Simulation summary

Compound	Symmetry	System	Functional	Remark	Migration barrier for diffusion in three dimensions (without zero-point energy) [eV]	Migration barrier for diffusion in three dimensions (with zero-point energy from r2SCAN) [eV]
TaC	Fm-3m	P migration by the interstitial mechanism, at rest P takes a site of C and pushes that atom out	RPBE on rescaled r2SCAN geometries	not checked against measurements; the small cell strains the interstitial, raising its energy; the small cell strains the saddle, raising its energy; reaching this path from the most stable site may cost more	2.66	2.65